DFT results

## orthorhombic ordered InP0.75As0.25 [#24]
r²SCAN+SOC results
calculated widest gap near the Fermi level: 0.732 eV
calculated gap between filled and empty levels: 0.732 eV

## monoclinic Al5In2P3Sb4 [#8], neutral antimony vacancy (site 2 of 4), pure-element reservoirs, 42-atom supercell
DFT (LDA) results
remark: doubtful: it includes the strain energy of another functional's geometry
formation energy: 3.38 eV

## L12 Rh3Ta [#221], lead atom occupying a tantalum lattice site, site fraction 1/8
DFT (LDA) results
remark: doubtful: it includes the strain energy of another functional's geometry
substitution energy: 2.50 eV

## tetragonal NiPd2 (100) surface [#139], 4.1 Å thin film
HSEsol results
work function: 4.57 eV

## tetragonal CuAlS2 (copper aluminum disulfide) [#115], oxygen atom occupying a sulfur lattice site, site fraction 1/32
SevenNet-0 (machine-learned potential) results
substitution energy: -1.55 eV

## Ti3Ni3GeSi2 [P-62m], (10-10) surface, 15.8 Å film
DFT (r2SCAN) results
mean distance to the nearest neighbour: 2.401 Å
distance between the film's outermost nuclei: 14.77 Å
shortest distance between two atoms: 2.268 Å

## tetragonal Pd5Ti3 [#123]
hybrid DFT (HSE06) results
density of states within about 0.4 eV of the Fermi level: 0.466 states/eV per atom

## monoclinic ordered Ga0.6Al0.4P [#5]
DFT (r2SCAN) results
formation energy: -0.61 eV/atom

## Ti4FeZn [P4/mmm], neutral Ti vacancy (13-fold site), 24-atom cell
optB86b-vdW results
density of states within about 0.4 eV of the Fermi level: 1.074 states/eV per atom

## TaB2 [P-3m1], Re substituting for Ta, 1 in 18
DFT (r2SCAN) results
substitution energy: 2.84 eV

## orthorhombic CoNiSi2Ti2 [#26]
DFT-PBEsol results
density of states within about 0.4 eV of the Fermi level: 0.730 states/eV per atom
energy of mixing from TiCoSi and TiNiSi in the Pnma structure: 8.181 meV/atom

## monoclinic Ge2NaO6Sc (001) surface [#15], 5.3 Å thin film
hybrid DFT (HSE06) results
surface energy: 1.18 J/m2

## tetragonal AgCu2Zn3 (110) surface [#123], 4.0 Å thin film
DFT (r2SCAN) results
surface energy: 1.22 J/m2

## tetragonal PdPtZr6 [#139]
r²SCAN+D3(BJ)-ATM results
density of states within about 0.2 eV of the Fermi level: 0.754 states/eV per atom

## rhombohedral Ge3Ta5Ti [#146]
DFT-PBEsol results
density of states within about 0.4 eV of the Fermi level: 0.554 states/eV per atom
highest zone-centre vibration of the computed cell: 278.9 cm⁻¹

## orthorhombic Cu2LaO2SSbSe [#44]
hybrid DFT (HSE06) results
mean distance from La to its 4 nearest neighbours: 2.487 Å

## trigonal C2Hf3N (10-10) surface [#164], 8.4 Å thin film
r²SCAN+SOC results
density of states within about 0.2 eV of the Fermi level: 0.507 states/eV per atom

## monoclinic Bi2In3Sr2 (100) surface [#12], 5.6 Å thin film
hybrid DFT (HSE06) results
density of states within about 0.2 eV of the Fermi level: 0.276 states/eV per atom

## Ti2Ni2Ga [P4/mbm]
r²SCAN+rVV10 results
formation energy: -0.52 eV/atom

## monoclinic SeTeZr [#12], 2D slab, 2-layer-thick film
HSE06+D3(BJ) results
calculated band gap: 0.32 eV

## trigonal CeO6Ti2 (11-20) surface [#162], 7.6 Å thin film
MACE-MPA-0 (machine-learned potential) results
surface energy: 0.86 J/m2

## rhombohedral Fe2Ru2V3 (0001) surface [#166], 5.9 Å thin film
PBEsol+DMFT results
calculated band gap: 0.00 eV

## tetragonal Cd4HgSeTe4 [#82]
GLLB-SC results
calculated band gap: 0.87 eV

## monoclinic AgCu2Ni3O6 [#12]
hybrid DFT (HSE06) results
largest spin moment on one atom: 1.199 μB